1. monoclinic ZrO2 (P21/c), Hf on Zr's site next to interstitial O, charge +1, spin 1/2, about C1 symmetry, nucleus: Zr with 8 O at 2.10 to 2.30 Å, 2.19 Å from the atom with the most spin: r2SCAN on HSE06 geometries (remark: this charge is never the stable one; the isotropic part lacks core polarization; in a test radical the isotropic part was over 25% off the all-electron value) ⁹¹Zr anisotropic hyperfine coupling constant b (A∥ = a + 2b) -0.29 MHz